1. Ti-substituted HfO₂ with the tetragonal P42/nmc structure and an Ti cation fraction of 6.25%, clamped to the polar phase's (111) plane at -2% biaxial strain, in its own lowest orientation, one quasi-random Hf30Ti2O64 cell: r2SCAN+rVV10 (remark: the tetragonal cell is distorted, and is tetragonal only on average) effective coordination number of Ti 4.8, average bond distance of Ti to its bonded neighbors 1.944 Å, effective coordination number of Hf 6.3, average bond distance of Hf to its bonded neighbors 2.118 Å, effective coordination number of O 3.1, average bond distance of O to its bonded neighbors 2.109 Å
2. gaseous GaH2(NMe3)⁺, singlet, cation of: dihydrido(trimethylamine)gallium: ωB97X-D3(BJ) distance from central Ga to ligand H 1.541 Å, R_Ga–N 2.013 Å, H–Ga–H angle 142 °, hydrogen–gallium–nitrogen angle 109 °
3. Si(111) with every top Si atom bearing a single H, etch step (*Si)Si(OH)3 + OH(g) → *Si• + Si(OH)4(g) (OH• breaking the last Si-Si back bond; once the site has reacted with 2 H2O), 1.15 nm² cell: r2SCAN+rVV10 ZPE correction to the reaction energy (separated reactants → separated products) 0.12 eV
4. InGaZnO₄ in a low-density amorphous state at 5.24 g/cm³, O atom (bonded to 2 In and 1 Ga; 3.25 Å from the defect) at an O vacancy holding two H (charge 0; as two H on metals; the missing O was bonded to 2 Ga and 1 Zn; nearest metals Zn at 1.7 Å, Ga at 2.0 Å, Ga at 2.7 Å, Zn at 2.8 Å and Zn at 3.5 Å): HSE06 on r2SCAN geometries (remark: such values missed their lab check; a learned potential made the glass; includes a lasting rearrangement of the glass) ¹⁷O C_Q 4.79 MHz
5. gas-phase dissociation Ge(CH2Ph)Cl3⁻ → Ge(CH2Ph)Cl2 + Cl⁻: ωB97M-V//ωB97X-D3(BJ) (remark: not checked against measurements) dissociation energy at 0 K 1.80 eV
6. gas-phase reaction InMe2(iPr) → InHMe2 + propene: PBE0-D3(BJ) (remark: not checked against measurements) Δ‡H at 298 K (one step) 144.3 kJ/mol, entropy of activation at 298 K and 1 bar (one step) -25 J/(mol K)
7. tantalum silicide TaSi₂ in P6₂22, substitutional Zn impurity at the Ta site, rich limits set by the pure elements or spontaneous vacancies, ignoring other compounds: optB86b-vdW on r2SCAN geometries (remark: not checked against measurements) defect formation energy of dissolved Zn, Ta-rich chemical potentials, bulk Zn reference 3.54 eV, defect formation energy of dissolved Zn, Si-rich chemical potentials, bulk Zn reference 2.18 eV
8. wurtzite ZnO in P6₃mc, substitutional P impurity at the O site, charge -1, no free-carrier scattering, 1e20 defects/cm³: PBEsol (partly with r2SCAN force constants) + T-matrix and Boltzmann transport (remark: the same calculation in r2SCAN missed its lab check on dopants that give free carriers; the defect's scattering is probably a little low; the change in the bonds probably reaches beyond the atoms calculated) mean phonon-defect scattering rate at 1.5 THz (force-constant perturbation only) 4.7 ns⁻¹, mean phonon-defect scattering rate at 2 THz (force-constant perturbation only) 27 ns⁻¹, mean phonon-defect scattering rate at 3 THz (force-constant perturbation only) 48 ns⁻¹, mean phonon-defect scattering rate at 4 THz (force-constant perturbation only) 49 ns⁻¹
9. OSG (SiCOH) with two methyl groups per three Si atoms (modeled as Si₂₇C₁₈O₄₅H₅₄), reaction Si-CH3 + H2S → Si-SH + CH4 of one molecule with one Si-CH3 bond, at one 1.84 Å bond picked for a low transition state, with the attacked Si bonded to 3 O and 1 C, and the leaving C to 3 H and 1 Si at angles of 109°, 112° and 112° to the bond: r2SCAN on r2SCAN+rVV10 geometries (remark: not checked against measurements; the glass is a bond-switching model) energy of the unreacted molecule adjacent to the bond vs. the isolated molecule and guest-free glass 0.01 eV
10. Al(CH3CH(CH2)CH3)Br2 adsorbed on Al/Sc-terminated Al3Sc(111): RPBE//rev-vdW-DF2 (remark: the same calculation in rev-vdW-DF2 missed its lab check) adsorption energy ΔE_ads (exothermic negative) -0.75 eV, formation energy w.r.t. Al(s) + HBr(g) + CH₄(g) + H₂(g) 0.29 eV
11. monoclinic (P21/c) Hf0.5Zr0.5O2 with Sc on 12.5% of the cation sites and compensating vacancies on 3.12% of the O sites, stress-free, one quasi-random Hf14Zr14Sc4O62 cell: r2SCAN+rVV10 (remark: not checked against measurements) ε∞ (mean) 4.63
12. ZrO₂ (polar orthorhombic Pca2₁) doped with Gd on 6.25% of the cation sublattice and charge-balanced by vacancies on 1.56% of O sites, (111) film at -2% biaxial strain, one quasi-random Zr30Gd2O63 cell, single domain, axis 1 the long one and 3 along the polarization as counted from fluorite: r²SCAN (remark: not checked against measurements; the polar phase is strongly distorted) elastic stiffness C11 347 GPa, elastic stiffness C22 424 GPa, elastic stiffness C33 414 GPa, elastic stiffness C23 143 GPa, elastic stiffness C13 116 GPa, elastic stiffness C12 135 GPa
13. single gas-phase pair of neutral I and Au atoms, lowest electronic state found, relative to the separate atoms: scalar-relativistic Hartree-Fock (remark: not checked against measurements) interaction energy ΔE_int at 0.9 Å 558.8 eV, interaction energy ΔE_int at 1 Å 356.7 eV, interaction energy ΔE_int at 1.1 Å 227.0 eV, interaction energy ΔE_int at 1.2 Å 145.1 eV, interaction energy ΔE_int at 1.3 Å 93.26 eV, interaction energy ΔE_int at 1.4 Å 60.16 eV
14. bare Ru(0001) versus 4H-SiC(0001), with one OH on each top Si atom, initial uptake of bis(ethylcyclopentadienyl)ruthenium after the inhibitor (dimethylamino)trimethylsilane (100 Pa; a layer with a one-molecule gap in each cell wherever it stays), precursor at 10 Pa: transition-state theory on rev-vdW-DF2//r2SCAN+rVV10 (no better than guessing on published processes) (remark: this method missed its lab check on sticking probabilities; first steps on ideal surfaces, not a film's selectivity; this approach missed its lab check on selectivity; uptake on Ru(0001) may be too high; uptake on hydroxylated SiC may be too high) log10 of the uptake rate on Ru(0001) over that on hydroxylated SiC at 150 °C 32.0, log10 of the uptake rate on Ru(0001) over that on hydroxylated SiC at 250 °C 27.0, log10 of the uptake rate on Ru(0001) over that on hydroxylated SiC at 350 °C 23.7
15. HfN in Fm-3m, neutral Hf vacancy, rich limits set by the pure elements or spontaneous vacancies, ignoring other compounds: RPBE on r2SCAN geometries (remark: not checked against measurements) Hf-rich formation energy 0.77 eV, N-rich formation energy 0.00 eV
16. gas-phase reaction ZnF2 → ZnF + F: a collision-limit estimate on CCSD(T)//PBE0-D3(BJ) with Lindemann falloff (remark: not checked against measurements) common logarithm of an upper bound to k in s⁻¹ at 300 °C, N₂ bath gas at 100 Pa -34.5
17. rutile TiO₂, substitutional Al impurity at the Ti site, charge +1, spin 1, about Cs symmetry, nucleus: O with 1 Al at 1.95 Å and 2 Ti at 2.15 Å, with the most spin, mean of 2 alike: PBEsol on HSE06 geometries ¹⁷O isotropic hyperfine coupling constant -11.9 MHz, b(¹⁷O) in A∥ = a + 2b -45.3 MHz, ¹⁷O nuclear quadrupole coupling e²Qq/h -8.69 MHz, spin density integrated over the atom's Voronoi cell 0.620 electrons
18. bare W(110), reaction SiH3(NiPr2) → SiH2(NiPr2)* + H* (SiH3(NiPr2) = (diisopropylamino)silane) at a full inhibitor layer of (dimethylamino)trimethylsilane (bound by SiMe3(NMe2) → SiC5H14N* + ½ H2; 2.0 per nm²), less one molecule per cell,, 1.48 nm² cell: optB88-vdW//r2SCAN+rVV10 (remark: not checked against measurements) transition-state energy relative to the separated reactants -3.06 eV, energy barrier with respect to the adsorbed state 0.03 eV, ΔEr for forming the adsorbed products from the non-interacting reactants -3.45 eV
19. the gas-phase dissociative ionization e⁻ + TaCl4(O2CH) → TaCl3(O2CH) + Cl⁺ + 2 e⁻: ωB97M-V//ωB97X-D3(BJ) (remark: not checked against measurements) thermochemical threshold at 0 K 16.73 eV
20. amorphous WO3 with 4.1 OH per nm² (a model of tungsten's native oxide) versus amorphous SiO2 with 4.1 OH per nm², initial uptake of tricarbonyl(trimethylenemethane)ruthenium after the inhibitor butylphosphonic acid (100 Pa; a layer with a one-molecule gap in each cell wherever it stays), precursor at 10 Pa: transition-state theory on r2SCAN+rVV10 (no better than guessing on published processes) (remark: this method missed its lab check on sticking probabilities; first steps on ideal surfaces, not a film's selectivity; one patch of a glass that a learned potential made; the limits are for a further step that takes 1 s or no time; the reference surface relaxed to a lower form; the slab has a lower form; this approach missed its lab check on selectivity; uptake on SiO2 may be too high; uptake on oxidised W is rough) lower end of the estimated range of log10 of the oxidised W versus SiO₂ uptake-rate ratio at 250 °C 10.6, lower end of the estimated range of log10 of the oxidised W versus SiO₂ uptake-rate ratio at 350 °C 6.9, upper limit of log10 of the uptake rate on oxidized W over that on SiO₂ at 250 °C 12.8, upper limit of log10 of the uptake rate on oxidized W over that on SiO₂ at 350 °C 10.9
21. gas-phase ion-pair formation e⁻ + Cu(OiPr) → Cu⁻ + OiPr⁺ (rearranged) + e⁻: r2SCAN-D4//ωB97X-D3(BJ) (remark: not checked against measurements) thermochemical threshold at 0 K 7.09 eV
22. YF3(010), reaction Y* + 3 F* + HCOOH(g) → Y vacancy + YF2(HCOO)(g) + HF(g) at a top Y atom (originally bonded to 8 F), 1.66 nm² cell: ωB97M-V//r2SCAN+rVV10 (remark: r2SCAN+rVV10 missed its lab check on which materials etch) overall ΔE per removed atom 6.25 eV
23. zinc-blende AlP in F-43m, substitutional Mo impurity at the Al site, charge +1, 2 unpaired electrons, no free-carrier scattering, 1e20 defects/cm³, 300 K, relaxation-time approximation: HSE06 (partly with r2SCAN force constants) + T-matrix and Boltzmann transport (remark: the same calculation in r2SCAN missed its lab check on dopants that give free carriers; the defect's scattering is probably a little low; leaves out scattering by the defect's spin or reorientation) frequency below which phonons contribute 50% of κL 3.0 THz, cutoff phonon mean free path for 50% accumulation of κ_lat 92 nm
24. alpha-quartz SiO₂ in P3₂21, Mg–N complex (Mg_Si–N_O), charge -1, spin 1, about C1 symmetry, nucleus: O with 2 Si at 1.60 to 1.61 Å, 2.7 Å from the atom with the most spin: DD-PBE0 on HSE06 geometries ¹⁷O isotropic hyperfine coupling constant -6.08 MHz, b(¹⁷O) in A∥ = a + 2b -1.64 MHz, ¹⁷O nuclear quadrupole coupling e²Qq/h -5.38 MHz, spin density integrated over the atom's Voronoi cell 0.019 electrons
25. non-crystalline silicon oxycarbide containing 9 atom % C but no H (simulation cell Si₄₂C₁₀O₆₄), one He atom, at one cell's lowest site, centred 3.01 Å from the nearest atom of the undisturbed glass, closest contact He to O 3.01 Å, at rest: r2SCAN+rVV10 (remark: the glass is a bond-switching model) largest harmonic wavenumber of the guest species with the host immobilized 120 cm⁻¹, 2nd highest harmonic frequency of the guest (host atoms fixed) 90 cm⁻¹, 3rd highest guest harmonic frequency in the frozen-host approximation 70 cm⁻¹
26. fcc Ir Σ3 (441)/(225) [1-10] asymmetric tilt grain boundary: r²SCAN (remark: not checked against measurements) W_sep (work of separation) 5.20 J/m2
27. single gas-phase pair of neutral V and Nb atoms, lowest electronic state found, relative to the separate atoms: scalar-relativistic Hartree-Fock (remark: not checked against measurements) interaction energy ΔE_int at 0.25 Å 9766.9 eV, interaction energy ΔE_int at 0.3 Å 6504.1 eV, interaction energy ΔE_int at 0.35 Å 4357.1 eV, interaction energy ΔE_int at 0.4 Å 3016.7 eV, interaction energy ΔE_int at 0.45 Å 2168.9 eV, interaction energy ΔE_int at 0.5 Å 1594.9 eV
28. H–Ge(100)(2×1) with one Ge–H bond per dimer atom, C atom (in C2H6N; bonded to 3 H and N; one of 2 alike) of the adsorbed product of the step Ge-H* + SiMe3(NMe2) → Ge-NMe2* + SiHMe3, coverage 0.78 per nm²: r2SCAN ΔSCF on r2SCAN+rVV10 geometries (remark: the product may have lower forms) binding energy Eb of the carbon 1s level with respect to the vacuum level of the surface without adsorbates (calibrated to one measured line) 289.94 eV
29. acetic acid attack in water that cleaves the In–P bond of an In(OH)₂(H₂O)-PH₂ cluster used to model InP, 3 further explicit waters, etchant at 1 mol/L, a path on which the metal first binds the new group: ωB97M-V/SMD//B3LYP-D4 (remark: this method missed its lab check; includes the metal's uptake of water; the metal may hold too few waters) ΔG(separated reactants → reactant complex) at 25 °C -13.5 kJ/mol, Gibbs energy of the first transition state relative to the separated reactants (2 In-O bonds form, 25 °C) 34.6 kJ/mol, Gibbs free energy of the first intermediate (bond intact, new non-water ligand on the metal) relative to the separated reactants at 25 °C -44.3 kJ/mol, Gibbs free energy of TS2 (3 H transfers) relative to the separated reactants at 25 °C 57.1 kJ/mol, Gibbs free energy of the second intermediate (bond intact, new non-water ligand on the metal) relative to the separated reactants at 25 °C -5.9 kJ/mol, Gibbs energy ΔG of the In–O bond-breaking transition state TS3 at 25 °C referenced to infinitely separated reactants 6.1 kJ/mol
30. S segregant at the O-terminated Mo(110)/SiO₂(0001) coincidence interface (SiO₂ as α-quartz), one solute atom per 1.19 nm², matched at 17:6 surface cells, rotated by 4.7°, SiO2 strained by -0.9% and -4.3%: RPBE (remark: not checked against measurements; an idealized interface, with no sites tried inside the SiO2; the partner has distorted) min E_seg vs. substitutional solute in bulk Mo (E_seg < 0: segregation favored) -2.43 eV
31. 3C-SiC (space group F-43m) with 1.56% of the C atoms replaced by Sb (7.6×10²⁰ cm⁻³), periodic array of neutral dopants, at the undoped r2SCAN lattice, no spin-orbit coupling: HSE06 on r2SCAN geometries (remark: not checked against measurements) ratio of free-electron concentration to dopant concentration 1, theoretical undoped band-gap energy Eg0 2.223 eV
32. titanium aluminum carbide Ti₃AlC in Pm-3m, r2SCAN structure: LAK + Boltzmann transport with a constant mean free path (remark: the same calculation in r2SCAN missed its lab check; the lattice has imaginary phonons at 295 K in one or more functionals) nH(295 K) from the magnitude of the mean Hall coefficient 2.72 ×10²² cm⁻³, Hall mobility per nm of mean free path at 295 K 1.39 cm²/Vs